According to PET-OMat-S (machine-learned potential), neutral V_Ti in TiRuSi in #62 (24-atom cell, from the pure elements) has a defect formation energy of 3.76 eV.
According to r2SCAN, neutral Pt_i in HfPtGe in #62 (24-atom cell, from the pure elements) has a defect formation energy of 4.38 eV.
According to r2SCAN, neutral Pd_Pt (3-fold site) in Pt2Pd4GeSi2 in #1 (27-atom cell, from the pure elements) has a defect formation energy of -0.16 eV.
At the rev-vdW-DF2 level, neutral V_Te (site 2 of 3) in Mg2Cd3HgTe6 in #115 (24-atom cell, from the pure elements) (remark: doubtful: it includes the strain energy of another functional's geometry) shows a defect formation energy of 2.29 eV.
At the rSCAN level, a neutral Mg interstitial in spinel MgSc2Se4 in Fd-3m (28-atom cell, from the pure elements) (remark: doubtful: it includes the strain energy of another functional's geometry) shows a defect formation energy of 0.95 eV.
According to r2SCAN, a neutral Rh vacancy in Sr2Rh3Sn in R-3m (24-atom cell, from the pure elements) has a defect formation energy of 1.05 eV.
According to SevenNet-l3i5 (machine-learned potential), a neutral Bi vacancy in BiAs3 in R-3m (32-atom cell, As-rich) has a defect formation energy of 0.70 eV.
At the MS1 level, neutral Hf_Zr (site 2 of 4) in HfZr4Se7Te3 in #156 (45-atom cell, from the pure elements) (remark: doubtful: it includes the strain energy of another functional's geometry) shows a defect formation energy of 0.22 eV.
At the optB88-vdW level, neutral Cr_V in V2Cr3 in #139 (25-atom cell, V-rich) (remark: doubtful: it includes the strain energy of another functional's geometry) shows a defect formation energy of 0.26 eV.
According to r2SCAN, neutral V_Sn in Cd2SnGeAs4 in #121 (32-atom cell, from the pure elements) has a defect formation energy of 3.11 eV.
At the PBEsol level, a neutral Ir-on-Mn antisite in Mg2MnIr5B2 in P4/mbm (40-atom cell, from the pure elements) (remark: not the ground state) shows a defect formation energy of 1.36 eV.
At the PET-OMat-S (machine-learned potential) level, neutral Cu_As (site 1 of 3) in Ca2Pt3CuAs4 in #115 (30-atom cell, from the pure elements) shows a defect formation energy of 0.44 eV.
According to SG4, a neutral Pd-on-Sc antisite in Sc2Pd8Te in P4/mmm (33-atom cell, from the pure elements) (remark: doubtful: it includes the strain energy of another functional's geometry) has a defect formation energy of 3.65 eV.
At the rev-vdW-DF2 level, neutral Sn_i in Li2SnGeS4 in #8 (32-atom cell, from the pure elements) (remark: doubtful: it includes the strain energy of another functional's geometry) shows a defect formation energy of 2.29 eV.
At the r2SCAN level, neutral V_C (site 5 of 5) in Si7C5 in #6 (24-atom cell, C-rich) shows a defect formation energy of 1.63 eV.
According to HSE06, neutral V_Au in MnAu2Al in #194 (32-atom cell, from the pure elements) (remark: doubtful: it includes the strain energy of another functional's geometry) has a defect formation energy of 1.60 eV.
At the PBEsol level, neutral V_Pd in Y2Pd2Al in #127 (30-atom cell, from the pure elements) shows a defect formation energy of 1.60 eV.
At the HSE06 level, a neutral P vacancy in B4P2AsSb in P-4m2 (32-atom cell, from the pure elements) (remark: doubtful: it includes the strain energy of another functional's geometry) shows a defect formation energy of 5.18 eV.
According to PBEsol, neutral P_Ru in filled skutterudite ThRu4P12 (34-atom cell, from the pure elements) has a defect formation energy of 4.53 eV.
According to PBEsol, a neutral S vacancy (site 1 of 3) in a sheet of TaWS3Se (36-atom cell, from the pure elements) has a defect formation energy of 3.44 eV.
According to HSE06, neutral V_Ir in W2IrCo in #123 (32-atom cell, from the pure elements) (remark: doubtful: it includes the strain energy of another functional's geometry) has a defect formation energy of 4.90 eV.
According to r2SCAN, neutral C_i in Zr4InC2S in #187 (32-atom cell, from the pure elements) has a defect formation energy of 2.44 eV.
At the HSE06 level, neutral V_Si (site 2 of 3) in Y2Ir3AuSi4 in #21 (40-atom cell, from the pure elements) (remark: doubtful: it includes the strain energy of another functional's geometry) shows a defect formation energy of 2.30 eV.
According to vdW-DF-cx, neutral Ir_Cu in Ti2Ir2NiCuGa2 in #115 (32-atom cell, from the pure elements) (remark: doubtful: it includes the strain energy of another functional's geometry) has a defect formation energy of -1.25 eV.